First-principles data

r²SCAN run on initially bare cubic TaN(100), then modified (added Cl: 1.3 per nm²), recoil ejection of Cl from the surface, Cl recoil perpendicular to and away from the surface, outermost site, 1 Cl–Ta surface bond, cell area 0.77 nm², 0 K finished: length of its Cl-Ta bond to the surface (before the kick) = 2.42 Å, Bader charge of the kicked Cl (before the kick) = -0.68 e, mean Bader charge of the Ta bonded to it (before the kick) = 2.10 e